Formula  Symmetry  Case  Method  Remark  Result
Al₂Ir₂La  I4/mmm, no. 139  -  DFT-PBEsol  -  lowest zone-center optical phonon frequency (negative if imaginary) 96.67 cm^-1; e-ph resistivity at room temperature (I ∥ ab) 29.29 μΩ·cm; e-ph resistivity at room temperature (I ∥ c) 11.63 μΩ·cm; electron-phonon interaction constant lambda 0.310; average distance an electron travels between collisions at room temperature 7.896 nm
Zr₂HfSe₆  P3̄1m, no. 162  -  DFT-r2SCAN  doubtful: it includes the strain energy of another functional's geometry  formation enthalpy -1.57 eV atom⁻¹
TaNi5  F-43m  -  MVS  -  mean density of states in a window of roughly ±0.2 eV centred on EF 0.753 states/eV per atom
Ta₂ZrSi₂  P4/mbm, no. 127  -  PET-OMAD-S (machine-learned potential)  -  bulk modulus K 172 GPa
Au3NbTe4  P-43m  -  PET-MAD-S 1.6 (machine-learned potential)  -  lowest zone-center optical phonon frequency (negative if imaginary) 28.01 cm^-1; orientation-averaged phonon thermal conductivity at room temperature 2.016 W/m-K; orientation-averaged phonon thermal conductivity at room temperature for isotopically pure material 2.022 W/m-K
Pb₂HgMgAs₃P  P1, no. 1  -  DFT-r2SCAN  without LO-TO splitting  top zone-centre optical mode 335 cm^-1
Ir₂RuW  I4/mmm, no. 139  -  PBEsol+DMFT  -  max. long-lived d moment (PM state) 0.124 Bohr magnetons; largest instantaneous d-shell magnetic moment 1.537 Bohr magnetons; mass enhancement m*/m 1.080
CuCo₃Ta₂  R3̄m, no. 166  applied [0001]–[11̄00] shear of +2.25%  optB86b-vdW  -  mean density of states in a window of roughly ±0.2 eV centred on EF 1.079 states/eV per atom
SnHgAg₂S₂TeSe  P1, no. 1  -  DFT-r2SCAN  doubtful: the gap is so narrow that the bands may be crossed or inverted  computed minimum direct energy gap 0.066 eV
InGa5Sb6  P-4m2  -  DFT-PBEsol  -  stiffness matrix element C44 34.60 GPa; Poisson's ratio (Hill) 0.265; theoretical Vickers hardness (Hv, empirical model) 4.169 GPa; longitudinal acoustic velocity (polycrystalline average) 3.926 km s⁻¹; isotropic aggregate VS 2.221 km s⁻¹; θD from the mean sound velocity 238.0 K
NbYN₂  P6₃/mmc, no. 194  +4.5% (0001) biaxial strain  DFT-r2SCAN  -  lowest zone-center optical phonon frequency (negative if imaginary) 105.3 cm^-1
NiPdGe₂Si₂  R3̄m, no. 166  -  DFT-r2SCAN  -  average volume per atom 15.7 Å³ per atom
PbAuLa  P6₃mc, no. 186  -  DFT-r2SCAN  -  lowest zone-center optical phonon frequency (negative if imaginary) 53.05 cm^-1
Ti₂SrKO₆  P4/mmm, no. 123  -  SevenNet-0 (machine-learned potential)  without LO-TO splitting  top zone-centre optical mode 700 cm^-1
LiNiRhSc  F4̄3m, no. 216  -  PET-OMat-S (machine-learned potential)  -  lowest zone-center optical phonon frequency (negative if imaginary) 143.0 cm^-1
InAl2P2N  Imm2  -  PET-OMAD-S (machine-learned potential)  -  formation enthalpy -0.52 eV atom⁻¹
Sr4TeSe3  R-3m  -  DFT-PBEsol  -  θD from the mean sound velocity 250.4 K
Zn₃MgS₄  P3m1, no. 156  -  PET-OMat-S (machine-learned potential)  -  lowest zone-center optical phonon frequency (negative if imaginary) 54.60 cm^-1
K₂CsBr₃  I4/mmm, no. 139  -  DFT-PBEsol  -  CBM effective mass 0.38 m0
MgSbTe₂Br  C2/m, no. 12  -  DFT-PBEsol  -  lowest zone-center optical phonon frequency (negative if imaginary) 35.71 cm^-1; mean electronic dielectric constant ε∞ 10.59; n∞ (orientational average) 3.255
IrMoTaTi  F4̄3m, no. 216  -  RPA@r2SCAN  -  formation enthalpy -0.61 eV atom⁻¹
Al₂AuAgO₄  P3̄m1, no. 164  2/2 SL  SCAN+rVV10  -  formation enthalpy -2.24 eV atom⁻¹
RbAlSiO4  I-4  -  PET-MAD-S 1.6 (machine-learned potential)  -  average volume per atom 16.2 Å³ per atom
LaPdTe  P-6m2  -  PET-OMat-S (machine-learned potential)  -  average volume per atom 25.6 Å³ per atom